Formula & Case & Method & Remark & Result \\
\hline
gas-phase abstraction Ru(cymene)(chd) + H → Ru(cyclo[C(CH(CH3)2)CHCHC(CH2)CHCH])(chd) + H2 & chd: 1,3-cyclohexadiene, cymene: p-cymene & ωB97M-V//ωB97X-D3(BJ) & this method missed its lab check on transition metals' reaction enthalpies & reaction enthalpy at 298 K -46.3 kJ/mol; Gibbs energy of reaction at 100 °C and 1 bar -53.1 kJ/mol; Gibbs energy of reaction at 200 °C and 1 bar -55.1 kJ/mol; Gibbs energy of reaction at 300 °C and 1 bar -57.2 kJ/mol; Gibbs energy of reaction at 400 °C and 1 bar -59.4 kJ/mol \\
gas-phase silylation RuCp2 + SiH4 → Ru(SiH3)Cp + CpH & - & r²SCAN-D4//ωB97X-D3(BJ) & not checked against measurements & reaction enthalpy at 298 K 324.2 kJ/mol \\
the gas-phase reaction SbH2(NCO) → SbH + HNCO & - & ωB97M(2)//PBE0-D3(BJ) & not checked against measurements & reaction enthalpy at 298 K 111.7 kJ/mol \\
gas-phase abstraction Cu(iPr-amd) + H → Cu(CH3CH(CH2)NC(CH3)NCH(CH3)CH3) + H2 & iPr-amd: N,N'-diisopropylacetamidinate & PBE0-D3(BJ)//ωB97X-D3(BJ) & the same calculation in ωB97M-V missed its lab check on transition metals' reaction enthalpies & reaction enthalpy at 298 K -40.1 kJ/mol \\